First-principles data

Task: estimate the r2SCAN+rVV10 result for CuAsTeSe (Pnma, No. 62).
Answer: compression modulus 40 GPa

Q: What does r2SCAN give for InPb (P63/mmc)?
A: The compression modulus is 43 GPa.